Computed values

[GGA-PBEsol] FeNi8Au2 (C2/m), on the lattice of FeNi8Cu2: mean nearest-neighbour (NN) spacing = 2.360 Å, average distance from the Au site to its 12 nearest neighbors = 2.537 Å
[r2SCAN meta-GGA] As3Ga6P2Sb (Cm), +3% uniaxial strain along [001], other dimensions held: mean nearest-neighbour (NN) spacing = 2.446 Å, shortest As nearest-neighbour distance = 2.388 Å, distance from As to its farthest first-shell neighbor = 2.624 Å
[HSE06 hybrid DFT] AuHg2AlS4 (I-42m), on the lattice of AgHg2AlS4: mean nearest-neighbour (NN) spacing = 2.384 Å, average distance from the Au site to its 4 nearest neighbors = 2.558 Å
[r2SCAN+D3(BJ)] ordered Ti0.25Zr0.75SSe (P3m1), on the lattice of TiW3S4Se4: mean nearest-neighbour (NN) spacing = 2.505 Å, average distance from the Zr site to its 6 nearest neighbors = 2.555 Å
[GGA-PBEsol] Rh4Co5Ni (P-6m2), +3% uniaxial strain along [11-20], other dimensions held: mean nearest-neighbour (NN) spacing = 2.492 Å, shortest Ni nearest-neighbour distance = 2.453 Å, distance from Ni to its farthest first-shell neighbor = 2.665 Å
[r2SCAN+D3(BJ)] niobium oxytribromide (Aem2), on the lattice of VOBr3: mean nearest-neighbour (NN) spacing = 2.180 Å, average distance from the Nb site to its first coordination shell = 1.775 Å
[r2SCAN meta-GGA] Ba4Ge3O10 (I4/mmm), on the lattice of Ba4Sn3O10: mean nearest-neighbour (NN) spacing = 2.157 Å, average distance from the Ge site to its 6 nearest neighbors = 2.015 Å
[r2SCAN meta-GGA] Nb2Ru3Ti3 (Cmmm), +4.5% shear strain between [010] and [100]: mean nearest-neighbour (NN) spacing = 2.630 Å, shortest Ru nearest-neighbour distance = 2.628 Å, distance from Ru to its farthest first-shell neighbor = 2.756 Å